crystal; space group; system; functional; volume per atom [Å³ per atom]
TaIr5; P2/m, monoclinic; -; PET-OMat-S (machine-learned potential); 15.0
Ir2PdZn3; Cmmm, orthorhombic; -; LDA; 13.1
Zn4SSeTe2; Pmm2, orthorhombic; -; PBEsol; 19.9
HfZr2S2Se4; P3m1, trigonal; -0.75% biaxial strain parallel to (0001); rev-vdW-DF2; 23.9